First-principles data

r2SCAN run on Na5Mn4Fe2Sb6 (P1) finished: atomic volume = 25.3 A^3/atom
PBEsol run on FeCr2S4 (Fd-3m) finished: crystallographic density Dx = 4.20 g/cm3, N(EF) = 0.50 per eV per atom [expt.: density 3.81 g/cm³ (daubreelite, spinel)]
r2SCAN run on Ce2Mn2Fe15 (R-3m) finished: crystallographic density Dx = 7.57 g/cm3, ΔE vs. competing phases = 65 meV atom⁻¹, cohesive energy = 4.38 eV per atom, N(EF) = 0.73 per eV per atom
r2SCAN run on LaCo4Ni (P-6m2) finished: formation energy per atom = 0.02 eV per atom